Compound & Symmetry & Method & Remark & Computed electronic band gap [eV] \\
\hline
C12H26Br2CaN6O8 & No. 2 & HSE & - & 5.5 \\
Nb6Ru5Pt & No. 12 & r²SCAN & - & 0.0 \\
PuCuPF & No. 129 & HSE & - & 0.0 \\
CeSnBr6 & No. 12 & HSE & - & 1.2 \\
RbPdH3 & No. 194 & HSE & - & 0.0 \\
Y5Mo2O12 & C2 & GW (G₀W₀@HSE06) & - & 1.9 \\
dicesium potassium ferricyanide (Cs2KFe(CN)6) & No. 14 & HSE & - & 3.1 \\
YPd4In2Al & R-3m & r²SCAN & - & 0.0 \\
ordered Ba0.8Ca0.2ZrO3 & No. 83 & r²SCAN & - & 3.8 \\
Cs2NdGdS4 & No. 164 & HSE & 4f levels left out & 3.1 \\
beta-Al2TiO5 & Cmcm & GW (G₀W₀@r2SCAN) & - & 5.7 \\
C13H12N4O2 & P-1 & r2SCAN+rVV10 & - & 2.2 \\
CaAlSn & No. 194 & r²SCAN & - & 0.0 \\
KSrB5O9 & No. 14 & HSE & - & 6.9 \\
HfZr2C3 & No. 12 & HSE & - & 0.0 \\
K2Sc2ZrTe6 & No. 12 & HSE & - & 1.0 \\
(H3O)ReO4 & No. 2 & HSE & - & 5.6 \\
sodium triniobate (NaNb3O8) & No. 59 & HSE & - & 4.1 \\
Nb3V8Sn & No. 156 & r²SCAN & - & 0.0 \\
Ba2Sc2Si2O & I4/mmm & HSE & - & 0.0 \\
CrNiSb2 & P-3m1 & HSE & - & 0.0 \\
Ba2AmB6O12 & No. 148 & HSE & - & 1.4 \\
CaRh4As3 & No. 123 & r²SCAN & - & 0.0 \\
NaVP2Se6 & No. 5 & r2SCAN+rVV10 & - & 0.6 \\
CsK2(CO3)2 & No. 12 & r²SCAN & - & 0.0 \\
BaHfPt & No. 129 & r²SCAN & - & 0.0 \\
GdIrCl6 & No. 5 & HSE & - & 3.5 \\
Li2La3CmSb2O12 & No. 1 & HSE & - & 5.7 \\
BaMgIrO6 & No. 149 & r²SCAN & - & 0.1 \\
Ca2InBi4 & No. 139 & r2SCAN+rVV10 & - & 0.0 \\
Sr5NpN5 & C2 & HSE & - & 1.5 \\
Y5Sn4 & No. 62 & r²SCAN & - & 0.0 \\